Simulation summary

| compound | symmetry | theory | stiffness matrix element C44 [GPa] | stiffness matrix element C55 [GPa] | stiffness matrix element C66 [GPa] |
|---|---|---|---|---|---|
| Y2PtZn | Amm2, #38 | r²SCAN | 10.3 | 31.0 | 40.4 |